Compound  System  Theory  Remark  Result
aqueous-phase oxidation of Ga(OH)2(H2O)-AsH2 (a model cluster for GaAs) with H2O2 at the Ga-As bond  1 further explicit water, etchant at 1 mol/L, multistep oxidation  ωB97M-V/SMD//B3LYP-D4  this method missed its lab check; B3LYP-D4 and ωB97M-V disagree, so the saddle may be misplaced; probably too high, as this functional overestimates saddles with a long O-O bond; the metal has fewer neighbors than in many solids, so may react far more easily than its film; the metal may hold too few waters; ωB97M-V's barriers on metals are below measured ones  Gibbs free energy barrier at 25 °C (largest rise from the reactants or any preceding minimum) 117.2 kJ mol⁻¹; lg(k/s⁻¹) per bond from Eyring theory at 25 °C and c(etchant) = 1 mol/L -7.7
HF2⁻-mediated Si–O cleavage of SiF3-OGe(OH)3, a cluster model of oxidized SiGe, in aqueous solution  etchant conc. 1 M, 3 added explicit waters, 2nd alternate to the lowest path located, associative type  PBE0-D3(BJ)/SMD//B3LYP-D4  this method missed its lab check; rough, as a constrained structure stands in for a saddle  Gibbs free energy barrier at 25 °C (largest rise from the reactants or any preceding minimum) 32.0 kJ mol⁻¹
reaction of the F⁻ anion with Si(OH)3–OSiH3 (model compound for SiO2) that cleaves the Si–O linkage in water  2 extra explicit H2O, [etchant] = 1 M, associative pathway  PBE0-D3(BJ)/SMD//B3LYP-D4  this method missed its lab check  Gibbs free energy barrier at 25 °C (largest rise from the reactants or any preceding minimum) 51.3 kJ mol⁻¹; lg(k/s⁻¹) per bond from Eyring theory at 25 °C and c(etchant) = 1 mol/L 3.8
Ge–Ge bond scission in the Ge model cluster GeF3–GeH3 by F⁻(aq)  3 additional explicit waters, etchant concentration 1 mol/L, associative mechanism, alternative to the lowest-energy path located  ωB97M-V/SMD//B3LYP-D4  this method missed its lab check; rough, as a constrained structure stands in for a saddle; ωB97M-V's barriers for Ge and SiGe are far above those from measured etch rates  Gibbs free energy barrier at 25 °C (largest rise from the reactants or any preceding minimum) 146.7 kJ mol⁻¹
H2PO4⁻-promoted hydrolytic scission of the Si–N bond of the Si3N4 model cluster Si(NHSiH3)3-NH2 in water  3 additional explicit waters, etchant concentration 1 mol/L, associative mechanism, alternative to the lowest-energy path located  LC-ωPBE-D3(BJ)/SMD//B3LYP-D4  this method missed its lab check; ωB97M-V's Si-N barriers are far below those from measured etch rates  Gibbs free energy barrier at 25 °C (largest rise from the reactants or any preceding minimum) 69.5 kJ mol⁻¹
Ge–O bond scission in Ge(OH)2F-OGe(OH)3, a molecular model of GeO2, via acidic hydrolysis with H3O⁺ in water  3 extra explicit H2O, [etchant] = 1 M, associative pathway  ωB97M-V/SMD//B3LYP-D4  this method missed its lab check; probably too high, as the hydronium must stay beside the bond  Gibbs free energy barrier at 25 °C (largest rise from the reactants or any preceding minimum) 49.0 kJ mol⁻¹; lg(k/s⁻¹) per bond from Eyring theory at 25 °C and c(etchant) = 1 mol/L 4.2; dilute-limit log k at 25 °C (k = second-order Eyring rate constant per bond in M⁻¹ s⁻¹) 4.2
the aqueous cleavage of the Si-N bond of Si(OH)3-NHSiF3 (a cluster model of silicon nitride) by H3PO4  3 further explicit waters, etchant at 1 mol/L, an alternative to the lowest path found, associative path  ωB97M-V/C-PCM//B3LYP-D4  this method missed its lab check; ωB97M-V's Si-N barriers are far below those from measured etch rates  Gibbs free energy barrier at 25 °C (largest rise from the reactants or any preceding minimum) 73.7 kJ mol⁻¹
aqueous cleavage of the Sn-O bond of Sn(OH)3-OSn(OH)2CH3 (a cluster model of a tin-oxo resist) by HF2⁻  explicit solvation by 3 further H2O, 1 mol dm⁻³ etchant, mechanism in which the metal first coordinates the new ligand  LC-ωPBE-D3(BJ)/SMD//B3LYP-D4  this method missed its lab check; another path, with a much lower barrier, may be taken instead; the metal has fewer neighbors than in many solids, so may react far more easily than its film; the metal may hold too few waters; ωB97M-V's barriers on metals are below measured ones; forms with a further bridge, which can be much lower, were left out  Gibbs free energy barrier at 25 °C (largest rise from the reactants or any preceding minimum) 39.1 kJ mol⁻¹; lg(k/s⁻¹) per bond from Eyring theory at 25 °C and c(etchant) = 1 mol/L 5.9
the aqueous cleavage of the Si-C bond of Si(NH2)3-CH2SiH3 (a cluster model of SiCN) by F⁻  3 further explicit waters, etchant at 1 mol/L, associative path  LC-ωPBE-D3(BJ)/SMD//B3LYP-D4  this method missed its lab check  Gibbs free energy barrier at 25 °C (largest rise from the reactants or any preceding minimum) 162.6 kJ mol⁻¹; lg(k/s⁻¹) per bond from Eyring theory at 25 °C and c(etchant) = 1 mol/L -15.7
the aqueous cleavage of the Si-N bond of SiF3-NHSiH3 (a cluster model of silicon nitride) by NH2OH (by its O)  3 further explicit waters, etchant at 1 mol/L, associative path  ωB97M-V/C-PCM//B3LYP-D4  this method missed its lab check; another path, with a much lower barrier, may be taken instead; ωB97M-V's Si-N barriers are far below those from measured etch rates  Gibbs free energy barrier at 25 °C (largest rise from the reactants or any preceding minimum) 38.7 kJ mol⁻¹; lg(k/s⁻¹) per bond from Eyring theory at 25 °C and c(etchant) = 1 mol/L 6.0
the aqueous cleavage of the Si-N bond of Si(NH2)2F-NHSiH3 (a cluster model of silicon nitride) by HF2⁻  4 further explicit waters, etchant at 1 mol/L, a second alternative to the lowest path found, associative path  r2SCAN-D4/SMD//B3LYP-D4  this method missed its lab check; ωB97M-V's Si-N barriers are far below those from measured etch rates  Gibbs free energy barrier at 25 °C (largest rise from the reactants or any preceding minimum) 47.3 kJ mol⁻¹
bond-cleaving attack of H3PO4 on the Si–O bond of the Si cluster model SiH2(SiH3)-OH in water  3 extra explicit H2O, [etchant] = 1 M, associative pathway  r2SCAN-D4/SMD//B3LYP-D4  this method missed its lab check  Gibbs free energy barrier at 25 °C (largest rise from the reactants or any preceding minimum) 49.6 kJ mol⁻¹; lg(k/s⁻¹) per bond from Eyring theory at 25 °C and c(etchant) = 1 mol/L 4.1
F⁻-assisted Si–O hydrolysis step in the aqueous etching of SiO2 (modeled by the Si(OSiH3)2(OH)-OSiH3 cluster)  3 additional explicit waters, etchant concentration 1 mol/L, associative mechanism, alternative to the lowest-energy path located  PBE0-D3(BJ)/SMD//B3LYP-D4  this method missed its lab check  Gibbs free energy barrier at 25 °C (largest rise from the reactants or any preceding minimum) 80.4 kJ mol⁻¹
bond-cleaving attack of water, assisted by F⁻, on the Si–N bond of the Si3N4 cluster model Si(NH2)3-NH2 in the aqueous phase  3 extra explicit H2O, [etchant] = 1 M, associative pathway  PBE0-D3(BJ)/SMD//B3LYP-D4  this method missed its lab check; ωB97M-V's Si-N barriers are far below those from measured etch rates  Gibbs free energy barrier at 25 °C (largest rise from the reactants or any preceding minimum) 88.3 kJ mol⁻¹; lg(k/s⁻¹) per bond from Eyring theory at 25 °C and c(etchant) = 1 mol/L -2.7
HF-induced splitting of In(OH)F(H2O)-OIn(OH)2(H2O) (In2O3 model cluster) at its In–O bond with H3O⁺ as co-reactant under aqueous conditions  via initial addition of the incoming ligand to the metal, 1 M etchant as a preformed complex, 3 added explicit waters  PBE0-D3(BJ)/SMD//B3LYP-D4  this method missed its lab check; the metal has fewer neighbors than in many solids, so may react far more easily than its film; the metal may hold too few waters; ωB97M-V's barriers on metals are below measured ones; forms with a further bridge, which can be much lower, were left out  Gibbs free energy barrier at 25 °C (largest rise from the reactants or any preceding minimum) 39.8 kJ mol⁻¹; common logarithm of the transition-state theory (TST) rate per bond per second with 1 molar pre-associated etchant at 25 °C 5.8
the aqueous cleavage of the Si-C bond of Si(CH2SiH3)2F-CH2SiH3 (a cluster model of SiC or SiCO) by HF  3 further explicit waters, etchant at 1 mol/L, associative path  r2SCAN-D4/SMD//B3LYP-D4  this method missed its lab check  Gibbs free energy barrier at 25 °C (largest rise from the reactants or any preceding minimum) 150.9 kJ mol⁻¹; lg(k/s⁻¹) per bond from Eyring theory at 25 °C and c(etchant) = 1 mol/L -13.6
aqueous reaction between the HF2⁻ anion and Si(OH)F2-H that breaks the Si–H bond  3 extra explicit H2O, [etchant] = 1 M, associative pathway  DLPNO-CCSD(T)/CBS//B3LYP-D4 plus ωB97M-V/SMD solvation  this method missed its lab check  ΔG‡ at 25 °C (maximum rise in G from the reactants or any prior on- or off-path minimum) 61.5 kJ mol⁻¹; lg(k/s⁻¹) per bond from Eyring theory at 25 °C and c(etchant) = 1 mol/L 2.0
aqueous oxidation of the Si-Si bond of Si(SiH3)(PH2)(OH)-SiH3 (a cluster model of silicon with phosphorus) by HO2⁻  reactants plus 3 explicit H2O, etchant conc. 1 M, multistep oxidative route  ωB97M-V/SMD//B3LYP-D4  this method missed its lab check  Gibbs free energy barrier at 25 °C (largest rise from the reactants or any preceding minimum) 36.4 kJ mol⁻¹; lg(k/s⁻¹) per bond from Eyring theory at 25 °C and c(etchant) = 1 mol/L 6.4; dilute-limit log k at 25 °C (k = second-order Eyring rate constant per bond in M⁻¹ s⁻¹) 9.2
aqueous cleavage of the Si-Si bond of Si(OH)-Si across the dimer of a nine-atom cage cut from Si(100) and capped with H (a cluster model of silicon) by HF  3 extra explicit H2O, [etchant] = 1 M, associative pathway  r2SCAN-D4/SMD//B3LYP-D4  this method missed its lab check  Gibbs free energy barrier at 25 °C (largest rise from the reactants or any preceding minimum) 59.0 kJ mol⁻¹; lg(k/s⁻¹) per bond from Eyring theory at 25 °C and c(etchant) = 1 mol/L 2.5
the aqueous oxidation of the Ge-Si bond of GeH(SiH3)(OH)-SiH3 (a cluster model of SiGe) by HO2⁻  3 further explicit waters, etchant at 1 mol/L, multistep oxidation  LC-ωPBE-D3(BJ)/SMD//B3LYP-D4  this method missed its lab check; ωB97M-V's barriers for Ge and SiGe are far above those from measured etch rates  Gibbs free energy barrier at 25 °C (largest rise from the reactants or any preceding minimum) 67.5 kJ mol⁻¹; lg(k/s⁻¹) per bond from Eyring theory at 25 °C and c(etchant) = 1 mol/L 1.0
aqueous-phase reaction of HF2⁻ with GeH(GeH3)2-GeH3 (Ge cluster model) that breaks the Ge-Ge bond  reactants plus 3 explicit H2O, etchant conc. 1 M, direct non-adduct route  LC-ωPBE-D3(BJ)/SMD//B3LYP-D4  this method missed its lab check; ωB97M-V's barriers for Ge and SiGe are far above those from measured etch rates  Gibbs free energy barrier at 25 °C (largest rise from the reactants or any preceding minimum) 177.5 kJ mol⁻¹; lg(k/s⁻¹) per bond from Eyring theory at 25 °C and c(etchant) = 1 mol/L -18.3
the aqueous cleavage of the Si-Br bond of Si(SiH3)3-Br (a cluster model of silicon after a halogen's etch) by water (helped by H3PO4)  3 further explicit waters, etchant at 1 mol/L, associative path  ωB97M-V/SMD//B3LYP-D4  this method missed its lab check; rough, as its top isn't a saddle  Gibbs free energy barrier at 25 °C (largest rise from the reactants or any preceding minimum) 37.8 kJ mol⁻¹; lg(k/s⁻¹) per bond from Eyring theory at 25 °C and c(etchant) = 1 mol/L 6.2; dilute-limit log k at 25 °C (k = second-order Eyring rate constant per bond in M⁻¹ s⁻¹) 6.2
the aqueous cleavage of the Ge-Ge bond of Ge(GeH3)(OH)2-GeH3 (a cluster model of germanium) by HF  3 further explicit waters, etchant at 1 mol/L, associative path  ωB97M-V/SMD//B3LYP-D4  this method missed its lab check; ωB97M-V's barriers for Ge and SiGe are far above those from measured etch rates  Gibbs free energy barrier at 25 °C (largest rise from the reactants or any preceding minimum) 130.4 kJ mol⁻¹; lg(k/s⁻¹) per bond from Eyring theory at 25 °C and c(etchant) = 1 mol/L -10.1; dilute-limit log k at 25 °C (k = second-order Eyring rate constant per bond in M⁻¹ s⁻¹) -10.1
Si-Br acid hydrolysis of Si(SiH3)3-Br with H3O⁺ (halogen-etched Si cluster model, aqueous)  3 extra explicit H2O, [etchant] = 1 M, associative pathway  ωB97M-V/C-PCM//B3LYP-D4  this method missed its lab check; rough, as its top isn't a saddle; probably too high, as the hydronium must stay beside the bond  Gibbs free energy barrier at 25 °C (largest rise from the reactants or any preceding minimum) 95.9 kJ mol⁻¹; lg(k/s⁻¹) per bond from Eyring theory at 25 °C and c(etchant) = 1 mol/L -4.0